Calculated properties

Formula & Symmetry & Case & Functional & Result \\
\hline
Zr3NiO & Cmcm & -1% uniaxial strain along [100] & DFT (PBEsol) & density of states within about 0.2 eV of the Fermi level 0.665 states/eV per atom; energy relative to the unstrained cell 1.115 meV/atom; uniaxial stress, positive in tension -2.283 GPa \\
In$_{2}$GaP$_{3}$ & C2/m, No. 12 & - & DFT (PBEsol) & volume 19.8 Å³/atom \\